| crystal | symmetry | system | theory | remark | result |
|---|---|---|---|---|---|
| SiO2(101) (α-cristobalite, 4.9 single silanols/nm²) | - | band of the scissor of OH2 bonded to Mg (one mode per cell) at the reacting site before the step Mg-O-H* + HfCl4 → Mg-O-HfCl3* + HCl (earlier: MgCp2 binds at O-H and loses Cp as CpH, then H2O replaces the grafted group's Cp with OH, releasing CpH), cell area 1.6 nm² | rev-vdW-DF2 | such values missed their lab check in r2SCAN+rVV10; other bonds also changed, which the equation doesn't show | harmonic normal-mode frequency 1582 cm⁻¹ |
| amorphous In-Ga-O with In:Ga = 1:5 | - | Ga atom (bonded to 5 O at 1.85 to 2.09 Å), undefected host, quenched structure no. 3 | HSE06 on r2SCAN geometries | such values missed their lab check; a learned potential made the glass | ⁷¹Ga C_Q 15.2 MHz |
| cyclo[CCHCHCHCH] adsorbed on Al/Ru-terminated RuAl(110) | - | - | rev-vdW-DF2 | this method missed its lab check | ΔEf [CH4(g)/H2(g) reference] 4.89 eV |
| bare β-Mo2N(001) | - | ordered monolayer of the carboxylic acid C19H38O2 (R-COOH → RCOO* + ½ H2, R = octadecyl), 3.69 molecules per nm², 2 per cell | rev-vdW-DF2 | not checked against measurements; r2SCAN+rVV10's magnetism here may be an artefact; the uncoated surface has a lower, rebuilt form | energy change per molecule on reaction of the gas with the uncoated surface (negative if energy is released) -3.78 eV; areal reaction energy ΔE/A (uncoated surface and gas as reference, ΔE < 0 favorable) -13.9 eV/nm² |
| wet-etch step in which aqueous OH⁻ cleaves the SiC or SiCO model cluster SiF3-CH2Si(OH)3 at the Si-C bond | - | microsolvated by 3 extra waters, 1 mol/L etchant, associative route | B3LYP-D4/C-PCM | this method missed its lab check | free energy rise between the two structures that determine the ωB97M-V barrier (25 °C) 162.7 kJ/mol |
| amorphous oxide with a metal composition of In:Ga:Zn = 1:2:1 | - | O atom (bonded to 4 In and 1 Ga at 2.10 to 2.61 Å), undefected host, quenched structure no. 7 | DFT (r2SCAN) | such values missed their lab check; a learned potential made the glass | C_Q(¹⁷O) 1.94 MHz; asymmetry ηQ of the quadrupole coupling tensor 0.32 |
| subsurface Si interstitial in W(100) | - | energetically most favourable site 2.15–4.3 Å into the slab, at 1.2 Si atoms per square nanometre | RPBE on rescaled rev-vdW-DF2 geometries | the same calculation in rev-vdW-DF2 missed its lab check on pure metals; metastable, as a structure with a displaced host atom lies over 1 eV lower | absorption energy (Si taken from solid Si, negative if exothermic) 6.88 eV; energy with respect to surface-adsorbed Si 9.00 eV |
| Al4Sb3As | P-43m | Ca on the Al site (Ca_Al), ordered alloy | r2SCAN+rVV10 with HSE06 band edges | this method missed its lab check | highest stable charge state 0.00 e; lowest thermodynamically stable charge state -1 e |
| amorphous oxide with a metal composition of In:Ga:Zn = 2:3:1 | - | Ga atom (bonded to 4 O; 3.86 Å from the defect) at interstitial H (charge +1; as a hydroxyl; nearest metals Zn at 2.3 Å, Ga at 2.6 Å, In at 2.6 Å, In at 2.7 Å and Ga at 2.9 Å) | HSE06 on r2SCAN geometries | such values missed their lab check; a learned potential made the glass | ⁷¹Ga C_Q 10.4 MHz |
| CdTe (cadmium telluride) | - | Mg on the Cd site (Mg_Cd) | r2SCAN+rVV10 with HSE06 band edges | - | only stable charge state q 0.00 e |
| monoclinic HfO2 | P21/c | S on O's site next to interstitial Cu, charge 0, spin 1/2, on the O site with 3 Hf at a mean 2.08 Å, about C1 symmetry, nucleus: O with 1 Cu at 1.98 Å and 3 Hf at 2.10 to 2.18 Å, 1.98 Å from the atom with the most spin | r2SCAN on HSE06 geometries | this charge is never the stable one; in a test radical the isotropic part was over 25% off the all-electron value | isotropic hyperfine parameter a for ¹⁷O -30.6 MHz; anisotropic part b of the ¹⁷O hyperfine interaction (A∥ = a_iso + 2b) -9.81 MHz |
| formation of SiHCl2 and HBr from SiH2Cl2 and a free Br atom via gas-phase abstraction | - | - | ωB97X-D3(BJ) | - | r(Br–H) for the bond formed in the second product 1.42 Å; MBO of the newly formed Br–H bond in product 2 0.99; Hirshfeld charge on Br in the second product -0.10 e |
| gaseous Mo(CO)5 | - | name: pentacarbonylmolybdenum | binary-encounter-Bethe (BEB) theory on G0W0 levels//ωB97X-D3(BJ) | not checked against measurements | Maxwellian-averaged ionization rate coefficient at an electron temperature of 2 eV 9.1e-16 m³/s; Maxwellian-averaged ionization rate coefficient at an electron temperature of 3 eV 5.4e-15 m³/s; Maxwellian-averaged ionization rate coefficient at an electron temperature of 5 eV 2.9e-14 m³/s; Maxwellian-averaged ionization rate coefficient at an electron temperature of 10 eV 1.4e-13 m³/s |
| hexagonal lanthana | P-3m1 | Zr on the La site (Zr_La), charge -1, atom: O with 1 Zr at 2.13 Å and 4 La at 2.74 to 2.75 Å, 2.1 Å from the defect | r2SCAN ΔSCF | such values missed their lab check | O 1s XPS chemical shift vs. the equivalent site in the defect-free crystal 0.33 eV; O 1s core-level shift with respect to the site-averaged pristine bulk value 0.06 eV; initial-state contribution to the O 1s core-level shift relative to the same site in the perfect crystal 0.29 eV; core-hole screening component of the oxygen 1s XPS chemical shift vs. the same crystallographic site in the defect-free crystal 0.04 eV |
| ZnTe | F-43m | Ge on Zn's site, in its lowest form at each charge | DD-r2SCAN | not checked against measurements | charge-state transition level (+1/0) referenced to the VBM 0.93 eV; linear pressure coefficient of ε(+1/0) − E_VBM 19 meV/GPa; pressure coefficient of the depth of the (+1/0) charge transition level below the conduction band edge 86 meV/GPa |
| bixbyite In2O3 | Ia-3 | Tc on In's site, charge +1, spin 3/2, on the In site with 6 O at a mean 2.18 Å, about S6 symmetry, nucleus: O with 4 In at 2.12 to 2.23 Å, 4.08 Å from the atom with the most spin, mean of 6 alike | hybrid DFT (HSE06) | - | p-orbital spin population in the atom's PAW sphere 0.007 electrons |
| ZnO (zinc oxide) | - | Ru on the Zn site (Ru_Zn), M_tot = 4 μ_B at q = +2, M_tot = 5 μ_B at q = +1, metastable state at q = +2 | hybrid DFT (HSE06) | - | ΔQ in the one-dimensional configuration coordinate diagram (+2/+1) 7.20 amu^½ Å; maximum atomic displacement between charge states +2 and +1 0.90 Å |
| the second transition state in the aqueous cleavage of the Si-H bond of SiF3-H by HF2⁻ with NH4⁺ | - | 3 further explicit waters, etchant at 1 mol/L, its parts already together, associative path; at this point: Si-F forms | B3LYP-D4/C-PCM | - | Si–H(leaving group) distance 1.465 Å; magnitude of the imaginary vibrational frequency 44 cm⁻¹; internuclear distance of the nascent Si–F bond 2.855 Å; angle between the incoming and leaving groups at the reaction center 69 deg |
| TaBr5 + PH3 → Ta(PH2)Br4 + HBr TS (protolysis, gas phase) | - | singlet-state reaction | ωB97X-D3(BJ) | - | bond-breaking Ta···Br distance 2.87 Å; Ta-Br Mayer bond order (breaking bond) 0.47; bond-breaking H···P distance 1.97 Å; H-P Mayer bond order (breaking bond) 0.23; distance between the Ta and P atoms of the bond being made 2.57 Å; forming-bond Ta-P Mayer BO 0.93 |
| beta-Si3N4 | P63/m | Cd on Si's site, charge 0, spin 1, about Cs symmetry, nucleus: Cd with 4 N at 2.03 to 2.13 Å, part of the defect, 2.1 Å from the atom with the most spin | PBEsol on HSE06 geometries | the isotropic part lacks core polarization | ¹¹¹Cd isotropic hyperfine coupling constant 78.1 MHz; anisotropic ¹¹¹Cd hyperfine coupling constant b (A∥ = a + 2b) -4.31 MHz |
| Ru (ruthenium) | P63/mmc | Ti_Ru-O_i pair, 96-site supercell, pair separation 3.13 Å, 2 common host neighbors, O coordinated by 4 Ru | DFT (r2SCAN) | - | excess relaxation volume of the pair over the two separated defects combined 0.0 Å3; maximum displacement d_max of the host atoms 0.38 Å; Ti Bader charge 1.42 e; shortest Ti-Ru interatomic distance 2.62 Å; distance of the titanium atom from its nominal lattice position 0.04 Å; O Bader charge -0.96 e |
| Se vacancy plus one F atom near the interface of amorphous Al2O3 on monolayer WSe2 | - | within 1L WSe2, 1.6 Å away from interface no. 1 | r2SCAN+rVV10 | one site in one model; a metastable level in HSE06; the same calculation in HSE06 missed its lab check | Fermi level at the +1/0 charge-state crossover, relative to the monolayer WSe2 VBM 0.71 eV |
| amorphous In-Ga oxide (In:Ga = 1:1) | - | O atom (neighbours Ga at 1.91 Å (which has 5 O), Ga at 1.93 Å (5 O), In at 2.31 Å (5 O), In at 2.50 Å (6 O); 2.71 Å from the defect) at interstitial H (charge -1; as H on metal; nearest metals In at 1.8 Å, In at 2.1 Å, Ga at 2.7 Å, In at 3.2 Å and Ga at 3.4 Å) | DFT (r2SCAN) | such values missed their lab check; a learned potential made the glass; usually not the lowest form at this charge; includes a lasting rearrangement of the glass | C_Q(¹⁷O) -3.65 MHz; asymmetry ηQ of the quadrupole coupling tensor 0.35 |
| AlN (aluminum nitride) | - | S on the N site paired with O on the N site (S_N–O_N), charge +1, spin 1/2, about C1 symmetry, nucleus: Al with 4 N at 1.87 to 1.89 Å, 5.01 Å from the atom with the most spin | hybrid DFT (HSE06) | this charge is never the stable one; the isotropic part lacks core polarization | ²⁷Al isotropic hyperfine coupling constant 31.9 MHz; ²⁷Al dipolar hyperfine coupling b (A∥ = a_iso + 2b) 1.80 MHz |